DFT results

TaCl5 on an otherwise clean Ni(111) surface, coverage 1.20 per nm², intact by vdW-DF2 → shortest bond from adsorbate Ta to surface Ni 2.41 Å